| crystal | symmetry | case | theory | remark | average electron effective mass [m_0] |
|---|---|---|---|---|---|
| BSi<sub>2</sub>As | I-42d | - | r2SCAN | doubtful: the gap is so narrow that the bands may be inverted | 0.29 |
| ordered CsBa<sub>0.5</sub>Sr<sub>0.5</sub>Sb | Pccm | (1+1) SL | mBJ | - | 1.97 |
| AuAgLa<sub>2</sub>O<sub>4</sub> | P-1 | (1+1) SL | PBEsol+D3(BJ) | - | 0.62 |
| ordered Sc<sub>0.5</sub>In<sub>0.5</sub>N | P-42<sub>1</sub>m | (2+2) SL | PBEsol | - | 0.39 |
| AgAlCl3I | P1 | - | PBEsol | - | 0.41 |
| ordered CaCd<sub>0.5</sub>Zn<sub>0.5</sub>S<sub>2</sub> | Pmm2 | - | r2SCAN | - | 0.27 |
| ordered InBr<sub>0.5</sub>Cl<sub>0.5</sub> | Pmmm | (3+3) SL | HISS | doubtful: the result may have an error that comes from the set-up or the analysis | 0.29 |
| Ga<sub>2</sub>Se<sub>2</sub>S | I4<sub>1</sub>md | - | LDA | - | 0.20 |
| ordered CdSi<sub>0.5</sub>Ge<sub>0.5</sub>N<sub>2</sub> | I-4 | (1+1) SL | TM | - | 0.21 |
| PtCsFrH<sub>2</sub> | I4mm | (3+3) SL | vdW-DF2 | - | 0.40 |
| ordered Si<sub>0.5</sub>Ge<sub>0.5</sub>SSe | C2/m | (1+1) SL | GLLB-SC | - | 0.88 |
| ZnCsP | P6<sub>3</sub>/mmc | - | SCAN+rVV10 | - | 0.36 |
| MnCuNaTeSe | P3m1 | (1+1) SL | r2SCAN | - | 0.14 |
| TlKS | Pnma | - | r2SCAN | - | 0.59 |
| V<sub>2</sub>BiInO<sub>8</sub> | P2/c | (2+2) SL | vdW-DF-cx | - | 1.30 |
| CuNaClI | P3m1 | - | HSE06 | - | 0.28 |
| Sc<sub>2</sub>SeSF<sub>2</sub> | P2<sub>1</sub>/m | (4+4) SL | PBEsol | doubtful: the gap is so narrow that the bands may be inverted | 0.47 |
| Mg<sub>2</sub>CaSe<sub>3</sub> | P-3m1 | - | LDA | - | 0.36 |
| ordered CaMo<sub>0.5</sub>W<sub>0.5</sub>O<sub>4</sub> | P2/c | (2+2) SL | MVS | - | 3.45 |
| ordered LiTa<sub>0.5</sub>Nb<sub>0.5</sub>FeSn | Pmn2<sub>1</sub> | (2+2) SL | PBEsol | doubtful | 0.46 |
| CsAg2BrCl2 | Cmcm | - | PBEsol | - | 0.38 |
| AgLiP<sub>2</sub> | Cc | - | r2SCAN | doubtful: the gap is so narrow that the bands may be inverted | 0.45 |
| monoclinic Cd₃Zn₃SeSTe₄ | No. 6 | (1,1) superlattice | r2SCAN | - | 0.12 |
| InScAg<sub>2</sub>S<sub>4</sub> | P222<sub>1</sub> | (2+2) SL | HSE06 | - | 0.32 |
| USbAsO<sub>6</sub> | Cm | (1+1) SL | rVV10 | doubtful | 7.64 |
| ordered KAl<sub>0.5</sub>In<sub>0.5</sub>Sb | Cm | (1+1) SL | r2SCAN | - | 0.20 |
| Hg<sub>4</sub>Mg<sub>2</sub>S<sub>4</sub>TeSe | Cm | - | r2SCAN | - | 0.09 |
| PNBrCl | Cm | 1 + 1 superlattice | PBEsol+D3(BJ) | doubtful | 4.58 |
| ZnMgSbN<sub>3</sub> | Cm | (2+2) SL | PBEsol | - | 0.11 |
| ordered Si<sub>0.5</sub>Ge<sub>0.5</sub>O<sub>2</sub> | I-4 | (1+1) SL | LAK | - | 0.50 |
| ordered Mg<sub>0.5</sub>Zn<sub>0.5</sub>S | P3m1 | (1+1) SL | mTASK | - | 0.28 |
| Ba<sub>2</sub>H<sub>2</sub>O<sub>2</sub>BrCl | P3m1 | (1+1) SL | PBEsol | - | 0.39 |